First-principles data

Ba8Bi2AsP (No. 38)
functional: DFT-PBE
remark: doubtful: the cell and its end members may not have kept one structure
energy of mixing from Ba4BiAs and Ba4BiP in the Cmcm structure: 0.021 meV/atom